Simulation summary

## barium strontium tungsten oxide BaSr₂W₂O₉ [R3m, rhombohedral]
DFT-HSE06 results
remark: doubtful: it includes the strain energy of another functional's geometry
ΔE_mix vs. R3̄m Ba₃W₂O₉ and R3̄m Sr₃W₂O₉: 1.939 meV/atom